Relaxed structures from a DFT study of a regular Si-O bond near the interface of SiO2 on Si0.75Ge0.25(001) strained to Si

They can include metastable forms and reference structures, such as a clean host or a free molecule. Learned potentials proposed many of the starting structures, and made any amorphous part.

A reaction's end (ClGe20H7O69Si113), relaxed in r2SCAN:
210
Lattice="10.8886 0 0 0 10.8886 0 0.5327 0.1803 30.2467" pbc="T T T"
O 2.807 8.225 0.131
O 8.323 2.736 0.247
Si 1.649 7.128 0.575
Si 3.929 9.349 0.605
Si 1.278 1.328 0.717
Si 4.417 4.122 0.667
Si 7.456 7.407 0.748
Si 9.148 9.128 0.739
Si 7.253 1.589 0.769
Si 9.437 3.811 0.824
Si 2.812 5.444 1.83
Si 5.581 8.238 1.918
Si 2.827 0.07 1.954
Si 8.322 5.555 1.957
Si 0.1 8.229 1.958
Si 5.694 2.784 2.075
Si 8.303 10.875 2.088
Si 0.049 2.659 2.176
Si 4.207 6.809 3.235
Si 4.215 1.423 3.323
Si 1.505 4.113 3.314
Si 1.475 9.585 3.327
Si 7.01 4.182 3.394
Si 9.703 6.834 3.365
Si 6.854 9.58 3.391
Si 9.622 1.311 3.506
Si 2.879 8.204 4.632
Si 2.878 2.792 4.697
Ge 5.537 5.482 4.724
Si 8.299 8.217 4.694
Ge 5.514 0.047 4.78
Si 8.322 2.787 4.769
Ge 0.144 5.448 4.754
Ge 0.133 10.854 4.824
Ge 1.524 1.429 6.137
Si 4.198 4.112 6.135
Ge 1.547 6.874 6.112
Ge 6.947 6.871 6.128
Si 4.159 9.527 6.124
Ge 6.938 1.441 6.159
Si 9.669 4.09 6.167
Si 9.616 9.51 6.168
Si 0.133 2.759 7.544
Si 5.556 2.791 7.526
Si 2.878 5.483 7.517
Si 8.306 5.46 7.501
Si 5.547 8.223 7.511
Si 11.015 8.192 7.51
Si 2.851 10.904 7.511
Si 8.303 10.918 7.525
Si 4.196 1.412 8.843
Si 9.664 6.821 8.847
Si 9.645 1.402 8.901
Si 1.524 4.109 8.868
Si 6.953 4.114 8.881
Si 4.208 6.862 8.895
Si 1.483 9.554 8.873
Si 6.926 9.564 8.867
Si 2.893 2.775 10.234
Ge 11.01 5.439 10.243
Si 8.315 8.193 10.182
Ge 5.538 10.943 10.238
Si 8.302 2.775 10.273
Ge 5.58 5.472 10.273
Si 2.851 8.234 10.257
Ge 11.007 10.903 10.287
Si 9.598 9.508 11.617
Si 4.181 9.601 11.648
Ge 1.551 1.429 11.661
Ge 6.895 1.441 11.685
Si 4.219 4.096 11.666
Si 9.668 4.092 11.673
Ge 1.497 6.837 11.656
Ge 7.011 6.857 11.659
Si 5.599 8.275 12.94
Si 11.041 2.761 13.037
Si 2.896 5.46 13.025
Si 10.924 8.153 13
Si 8.234 10.85 12.966
Si 5.537 2.811 13.134
Si 8.359 5.452 13.07
Si 2.886 10.955 13.094
Si 9.634 1.298 14.229
Si 4.311 6.895 14.263
Si 1.427 9.511 14.264
Si 1.534 4.123 14.407
Si 6.895 9.551 14.412
Si 4.197 1.453 14.55
Si 7.012 4.127 14.461
Si 9.622 6.846 14.495
Si 2.89 8.235 15.536
Si 10.892 10.765 15.598
Si 8.406 2.647 15.681
Ge 5.768 5.728 15.744
Ge 11.066 5.492 15.848
Si 8.212 8.212 15.831
Si 2.983 2.992 15.914
Ge 5.623 10.957 15.889
O 0.975 0.919 16.405
Si 10.04 3.682 16.99
Si 4.227 4.595 16.988
Si 1.941 6.674 16.952
Si 3.932 9.694 17.014
Si 9.47 9.668 17.104
Si 7.379 1.131 17.17
O 2.29 2.68 17.422
Si 0.773 2.088 17.509
O 3.134 5.719 17.526
Ge 6.762 7.191 17.461
H 2.945 10.631 17.612
O 8.445 10.861 17.678
O 4.998 3.925 18.255
H 9.452 4.043 18.282
O 1.509 7.677 18.337
O 10.214 8.829 18.294
O 6.84 1.99 18.453
Si 5.192 8.594 18.585
O 0.337 1.386 18.893
O 9.302 6.623 18.965
H 2.146 7.447 19.045
Si 6.277 3.379 19.073
O 7.455 4.492 19.141
Si 10.703 7.451 19.145
Si 7.836 6.071 19.33
Cl 0.727 5.404 19.459
O 5.866 9.803 19.488
O 4.475 7.59 19.698
Si 10.879 1.198 20.452
O 5.759 3.097 20.56
O 11.058 8.035 20.617
O 9.271 1.078 20.73
O 7.717 6.351 20.941
O 0.65 10.674 20.92
O 4.618 0.771 21.04
Si 5.562 10.356 20.989
O 0.589 2.457 21.24
O 3.198 2.949 21.267
Si 4.419 7.634 21.335
Si 4.67 2.334 21.467
Si 10.897 9.332 21.563
O 6.979 10.771 21.631
O 2.935 7.102 21.715
O 4.766 9.165 21.77
O 9.307 9.575 21.798
Si 8.553 11.009 21.839
Si 1.786 3.162 22.05
O 1.492 4.761 22.148
O 5.477 6.682 22.078
Si 6.967 6.138 22.365
Si 2.342 5.987 22.747
O 6.939 4.582 22.83
O 5.204 2.535 22.985
O 0.752 9.077 22.968
O 8.778 0.795 23.284
O 3.621 5.281 23.436
O 1.817 2.446 23.497
O 7.629 6.992 23.58
Si 6.229 3.491 23.803
O 1.474 6.73 23.882
H 2.214 2.932 24.227
Si 0.645 8.071 24.223
O 10 7.672 24.445
O 7.295 2.549 24.558
Si 8.125 1.172 24.703
Si 8.539 7.218 24.905
O 5.419 4.287 24.962
Si 4.019 5.081 24.975
O 7.164 10.827 25.173
O 1.229 8.76 25.546
O 2.811 4.18 25.588
O 9.349 1.435 25.728
O 8.651 5.817 25.729
O 4.145 6.526 25.664
O 7.955 8.389 25.876
O 5.433 8.851 26.008
H 2.857 10.62 26.093
Si 6.884 9.575 26.17
O 0.758 2.726 26.413
Si 4.547 7.682 26.718
Si 2.127 9.49 26.674
Si 10.148 2.256 26.862
Si 2.041 3.587 26.881
O 9.323 3.622 27.185
Si 8.938 5.202 27.2
O 3.198 8.396 27.261
O 3.101 2.633 27.638
O 5.237 4.225 27.693
O 6.948 10.211 27.667
O 1.635 4.831 27.816
O 1.137 10.042 27.832
O 10.168 6.044 27.877
O 5.397 6.91 27.877
O 5.398 1.504 27.962
O 10.326 1.226 28.107
O 7.587 5.38 28.066
Si 4.567 2.856 28.278
Si 6.013 5.492 28.379
Si 6.158 0.274 28.715
Si 0.56 5.573 28.764
Si 11.014 10.822 28.819
O 9.916 9.775 29.405
O 1.344 6.785 29.496
O 5.081 10.241 29.507
H 7.719 7.35 29.558
O 7.213 0.963 29.717
O 10.893 4.496 29.824
O 4.444 3.123 29.873
H 2.336 2.441 29.966
O 5.797 5.376 29.986
O 0.905 0.412 30.147

A reaction's end (ClGe20H7O69Si113), relaxed in HSE06:
210
Lattice="10.8886 0 0 0 10.8886 0 0.5327 0.1803 30.2467" pbc="T T T"
O 2.833 8.189 0.175
O 8.337 2.71 0.271
Si 4.41 4.12 0.649
Si 1.675 7.095 0.61
Si 3.952 9.311 0.645
Si 1.296 1.265 0.717
Si 7.26 1.564 0.769
Si 7.475 7.376 0.784
Si 9.164 9.103 0.763
Si 9.455 3.775 0.854
Si 2.829 5.418 1.863
Si 2.836 0.028 1.98
Si 8.337 5.52 1.984
Si 0.113 8.198 1.976
Si 5.598 8.199 1.953
Si 5.692 2.768 2.055
Si 8.304 10.85 2.099
Si 0.065 2.599 2.181
Si 4.225 1.402 3.324
Si 1.517 4.066 3.32
Si 4.22 6.776 3.267
Si 7.011 4.146 3.4
Si 9.716 6.805 3.381
Si 1.485 9.546 3.351
Si 6.869 9.549 3.409
Si 9.626 1.276 3.52
Si 2.892 2.76 4.709
Ge 5.548 5.446 4.745
Si 2.888 8.171 4.656
Si 8.313 8.189 4.707
Si 8.327 2.756 4.776
Ge 0.157 5.408 4.759
Ge 0.138 10.819 4.841
Ge 5.523 10.912 4.783
Ge 1.535 1.397 6.147
Ge 1.552 6.833 6.127
Ge 6.961 6.841 6.141
Si 4.173 9.501 6.134
Ge 6.946 1.41 6.17
Si 4.204 4.078 6.154
Si 9.677 4.059 6.173
Si 9.623 9.476 6.188
Si 5.563 2.759 7.541
Si 2.885 5.447 7.536
Si 8.321 5.43 7.511
Si 5.56 8.198 7.52
Si 11.019 8.155 7.522
Si 2.865 10.874 7.52
Si 8.309 10.887 7.538
Si 0.141 2.73 7.55
Si 4.201 1.383 8.859
Si 9.652 1.374 8.904
Si 1.528 4.073 8.885
Si 6.966 4.084 8.884
Si 4.22 6.835 8.897
Si 9.666 6.793 8.868
Si 1.499 9.515 8.868
Si 6.933 9.538 8.884
Si 8.313 8.166 10.203
Si 2.899 2.742 10.253
Si 8.314 2.75 10.277
Ge 5.59 5.441 10.269
Ge 11.018 5.411 10.261
Si 2.863 8.203 10.26
Ge 5.542 10.915 10.257
Ge 11.023 10.868 10.27
Si 9.632 9.476 11.61
Ge 1.55 1.38 11.666
Ge 6.906 1.423 11.692
Si 4.234 4.072 11.671
Si 9.665 4.07 11.687
Ge 1.53 6.798 11.667
Ge 6.988 6.835 11.675
Si 4.173 9.574 11.663
Si 8.271 10.828 12.939
Si 11.053 2.734 13.027
Si 10.96 8.123 12.997
Si 5.558 8.235 12.966
Si 5.543 2.795 13.145
Si 2.928 5.428 13.05
Si 8.344 5.437 13.075
Si 2.876 10.913 13.119
Si 9.63 1.301 14.222
Si 1.442 9.45 14.313
Si 6.927 9.52 14.346
Si 1.568 4.063 14.396
Si 4.273 6.886 14.35
Si 4.195 1.429 14.543
Si 6.979 4.15 14.483
Si 9.657 6.811 14.467
Si 10.898 10.763 15.57
Si 8.389 2.667 15.657
Si 2.834 8.169 15.688
Ge 11.098 5.431 15.791
Ge 5.765 5.751 15.834
Si 8.255 8.203 15.76
Ge 5.661 10.918 15.794
Si 3.012 2.968 15.947
O 1.027 0.87 16.372
Si 10.071 3.641 16.945
Si 4.065 9.643 16.995
Si 9.389 9.754 17.024
Si 7.312 1.18 17.098
Si 4.188 4.614 17.068
Si 1.807 6.598 17.115
O 2.293 2.633 17.439
H 3.158 10.718 17.449
Si 0.781 2.028 17.473
Ge 6.936 7.195 17.493
O 3.013 5.625 17.639
O 8.374 10.919 17.601
O 4.996 3.996 18.333
H 9.596 4.03 18.283
O 9.968 8.944 18.325
O 6.774 2.027 18.383
O 1.102 7.239 18.462
Si 5.374 8.629 18.627
O 11.153 1.308 18.827
Si 6.287 3.399 19.085
O 7.515 4.466 19.15
Si 10.578 7.69 19.141
O 9.58 6.41 19.165
Si 7.997 6.013 19.372
H 2.25 8.505 19.374
O 5.943 9.92 19.484
O 4.885 7.549 19.779
Cl 2.641 9.65 19.826
Si 10.805 1.375 20.4
O 5.786 3.073 20.569
O 10.927 8.233 20.622
O 9.208 1.33 20.725
O 0.576 2.736 20.929
O 4.543 0.791 21.047
O 7.778 6.301 20.967
Si 5.604 10.462 20.98
O 0.502 10.931 21.104
O 3.195 2.996 21.241
Si 4.651 7.691 21.386
Si 4.65 2.357 21.459
O 6.943 0.191 21.605
O 1.595 5.045 21.645
Si 10.775 9.519 21.601
O 3.126 7.271 21.712
Si 8.51 0.356 21.832
Si 1.737 3.422 21.807
O 5.034 9.205 21.831
O 9.183 9.772 21.77
O 5.586 6.689 22.23
Si 7.073 6.1 22.417
Si 2.368 6.129 22.56
O 7.001 4.544 22.874
O 5.166 2.569 22.979
O 0.602 9.204 22.997
O 8.749 0.974 23.296
O 1.476 2.903 23.308
O 3.473 5.272 23.368
O 1.39 6.799 23.642
O 7.813 6.938 23.59
Si 6.186 3.503 23.822
H 1.953 3.286 24.049
Si 0.661 8.127 24.187
O 10.077 7.715 24.633
Si 8.082 1.212 24.738
O 7.168 2.542 24.665
O 5.336 4.363 24.898
Si 3.921 5.124 24.899
Si 8.608 7.205 24.972
O 7.195 10.798 25.158
O 1.43 8.764 25.436
O 2.744 4.213 25.554
O 4.053 6.571 25.582
O 9.302 1.467 25.764
O 8.706 5.804 25.788
O 7.937 8.36 25.898
O 5.432 8.835 25.968
Si 6.878 9.558 26.158
H 2.895 10.671 26.192
O 0.754 2.698 26.408
Si 4.538 7.667 26.667
Si 2.171 9.489 26.67
Si 10.151 2.243 26.887
Si 2.03 3.578 26.857
O 9.358 3.614 27.253
Si 8.966 5.189 27.26
O 3.234 8.404 27.281
O 3.117 2.641 27.589
O 5.296 4.163 27.672
O 6.917 10.196 27.655
O 1.619 4.795 27.822
O 5.395 6.844 27.779
O 1.081 9.959 27.772
O 5.363 1.46 28
O 10.177 6.033 27.956
O 10.345 1.184 28.103
O 7.6 5.37 28.096
Si 4.567 2.837 28.268
Si 6.017 5.459 28.35
Si 6.157 0.245 28.733
Si 0.582 5.54 28.805
Si 11.025 10.77 28.801
O 9.929 9.75 29.431
O 1.393 6.734 29.529
H 7.729 7.32 29.597
O 5.119 10.205 29.559
O 7.228 0.948 29.708
O 4.411 3.143 29.851
O 10.928 4.468 29.874
H 2.378 2.392 29.994
O 5.757 5.382 29.953
O 0.974 0.351 30.095

A reaction's end (ClGe20H7O69Si113), relaxed in HSE06:
210
Lattice="10.8886 0 0 0 10.8886 0 0.5327 0.1803 30.2467" pbc="T T T"
O 2.832 8.193 0.178
O 8.335 2.715 0.276
Si 4.409 4.133 0.641
Si 1.672 7.101 0.613
Si 1.291 1.269 0.719
Si 3.949 9.316 0.65
Si 7.256 1.571 0.773
Si 7.472 7.378 0.785
Si 9.158 9.108 0.76
Si 9.45 3.782 0.859
Si 2.83 5.424 1.863
Si 2.829 0.029 1.984
Si 8.332 5.524 1.989
Si 0.108 8.202 1.976
Si 5.597 8.202 1.955
Si 5.685 2.773 2.052
Si 8.302 10.853 2.099
Si 0.066 2.607 2.182
Si 4.224 1.402 3.322
Si 1.521 4.067 3.32
Si 4.221 6.777 3.269
Si 7.008 4.145 3.401
Si 9.716 6.805 3.382
Si 1.483 9.544 3.355
Si 6.87 9.549 3.409
Si 9.629 1.276 3.519
Si 2.893 2.757 4.709
Ge 5.548 5.443 4.748
Si 2.888 8.168 4.659
Si 8.314 8.186 4.707
Si 8.327 2.753 4.775
Ge 0.159 5.406 4.757
Ge 0.136 10.816 4.843
Ge 5.523 10.91 4.782
Ge 1.538 1.391 6.147
Ge 1.556 6.824 6.128
Ge 6.965 6.836 6.142
Si 4.176 9.497 6.134
Ge 6.949 1.403 6.169
Si 4.208 4.07 6.155
Si 9.681 4.053 6.171
Si 9.624 9.468 6.189
Si 0.144 2.722 7.549
Si 5.567 2.749 7.542
Si 2.888 5.436 7.536
Si 8.327 5.423 7.51
Si 0.131 8.142 7.522
Si 5.563 8.191 7.52
Si 2.868 10.867 7.521
Si 8.309 10.878 7.539
Si 4.206 1.372 8.863
Si 9.658 1.362 8.901
Si 1.535 4.057 8.887
Si 6.976 4.073 8.88
Si 4.225 6.823 8.894
Si 9.671 6.78 8.873
Si 1.502 9.501 8.863
Si 6.936 9.528 8.887
Si 8.319 8.155 10.205
Si 2.904 2.727 10.261
Si 8.32 2.735 10.274
Ge 5.599 5.43 10.262
Ge 11.025 5.392 10.264
Si 2.866 8.188 10.254
Ge 5.544 10.901 10.263
Ge 11.026 10.85 10.263
Si 9.636 9.467 11.614
Ge 1.558 1.346 11.665
Ge 6.915 1.409 11.692
Si 9.68 4.04 11.689
Si 4.249 4.061 11.667
Ge 1.538 6.783 11.663
Ge 6.994 6.821 11.674
Si 4.172 9.552 11.662
Si 8.272 10.814 12.949
Si 11.057 2.683 13.031
Si 2.949 5.422 13.043
Si 10.966 8.107 12.992
Si 5.56 8.219 12.966
Si 5.552 2.777 13.142
Si 8.357 5.417 13.061
Si 2.875 10.878 13.13
Si 9.64 1.254 14.257
Si 1.436 9.416 14.336
Si 6.921 9.506 14.349
Si 1.606 4.015 14.355
Si 4.28 6.881 14.366
Si 4.212 1.393 14.535
Si 6.998 4.135 14.468
Si 9.657 6.8 14.451
Si 10.904 10.709 15.63
Si 8.399 2.658 15.66
Ge 11.136 5.4 15.707
Si 2.855 8.185 15.73
Ge 5.806 5.743 15.817
Si 8.252 8.191 15.751
Ge 5.669 10.904 15.818
Si 3.042 2.932 15.929
O 1.047 0.867 16.345
Si 10.106 3.64 16.911
Si 4.265 4.554 17.033
Si 7.324 1.184 17.114
Si 1.875 6.507 17.056
Si 4.056 9.675 17.054
Si 9.361 9.715 17.075
O 2.311 2.627 17.424
Si 0.802 2.015 17.453
Ge 6.957 7.174 17.506
O 3.072 5.55 17.598
H 3.273 10.796 17.617
O 8.373 10.917 17.608
H 9.672 4.099 18.248
O 5.068 3.978 18.318
O 6.837 2.03 18.42
O 9.688 8.805 18.397
Cl 1.522 9.092 18.546
O 0.924 6.555 18.565
Si 5.365 8.598 18.618
H 0.518 5.687 18.734
O 11.159 1.307 18.801
Si 6.357 3.415 19.103
O 7.581 4.483 19.172
Si 10.659 7.771 19.201
O 9.596 6.452 19.315
Si 8.029 6.045 19.421
O 5.954 9.881 19.473
O 4.762 7.573 19.758
Si 10.88 1.295 20.387
O 5.841 3.117 20.588
O 9.29 1.245 20.745
O 10.925 8.153 20.756
O 0.645 2.655 20.931
O 4.616 0.822 20.994
O 7.684 6.341 20.99
Si 5.618 10.449 20.957
O 0.635 10.833 21.016
O 3.245 3.016 21.228
Si 4.698 2.373 21.447
Si 4.546 7.714 21.363
O 1.578 5.006 21.629
O 6.998 10.958 21.597
O 3.021 7.298 21.697
Si 10.875 9.494 21.661
Si 1.777 3.388 21.806
O 4.902 9.243 21.774
Si 8.551 0.324 21.868
O 9.302 9.785 21.918
O 5.491 6.733 22.222
Si 6.976 6.143 22.431
Si 2.309 6.123 22.545
O 6.934 4.587 22.892
O 5.186 2.552 22.981
O 0.745 9.232 23.053
O 8.693 1.045 23.296
O 1.537 2.866 23.308
O 3.44 5.301 23.355
O 1.315 6.749 23.64
O 7.683 6.979 23.625
Si 6.156 3.523 23.841
H 1.968 3.29 24.055
Si 0.637 8.102 24.196
O 9.997 7.77 24.498
O 7.148 2.592 24.708
Si 8.052 1.253 24.752
O 5.277 4.368 24.903
Si 3.878 5.154 24.891
Si 8.565 7.245 24.952
O 7.17 10.831 25.164
O 2.695 4.251 25.545
O 1.339 8.624 25.534
O 4.026 6.599 25.576
O 9.284 1.484 25.769
O 8.724 5.849 25.774
O 7.94 8.398 25.912
O 5.427 8.849 25.965
H 2.804 10.616 26.072
Si 6.867 9.584 26.162
O 0.742 2.706 26.411
Si 4.528 7.686 26.665
Si 2.127 9.459 26.667
Si 10.136 2.262 26.89
Si 2.014 3.594 26.853
O 9.353 3.643 27.24
Si 8.967 5.221 27.244
O 3.237 8.433 27.294
O 3.119 2.661 27.565
O 5.304 4.172 27.666
O 6.905 10.213 27.66
O 1.61 4.8 27.834
O 5.383 6.853 27.771
O 1.081 9.988 27.784
O 5.35 1.47 28.005
O 10.177 6.055 27.954
O 10.328 1.202 28.108
O 7.598 5.401 28.073
Si 4.561 2.854 28.26
Si 6.016 5.473 28.341
Si 6.146 0.259 28.739
Si 0.574 5.553 28.809
Si 11.01 10.788 28.806
O 9.918 9.758 29.428
O 1.391 6.744 29.532
H 7.728 7.319 29.598
O 5.113 10.217 29.568
O 7.221 0.961 29.71
O 4.395 3.165 29.841
O 10.914 4.484 29.877
O 5.763 5.391 29.945
H 2.381 2.382 29.986
O 0.947 0.364 30.109
